ordered NbAs0.5P0.5 in Pc, #7, (001) biaxial strain, ε_∥ = +3%, ε_⊥ = 0 by PBEsol -> energy relative to the unstrained cell 39.47 meV/atom, mean in-plane stress, positive in tension 12.32 GPa